Simulation summary

Q: What does DD-PBE0 on HSE06 geometries give for the Sn–N complex (Sn_Hf–Nᵢ) in monoclinic hafnium(IV) oxide (P2₁/c) (charge 0, spin 1/2, about C1 symmetry, nucleus: Hf with 6 O at 2.03 to 2.23 Å and 1 N at 2.41 Å, 2.41 Å from the atom with the most spin)?
A: The N↑ − N↓ in the atom's Voronoi cell is 0.026 electrons.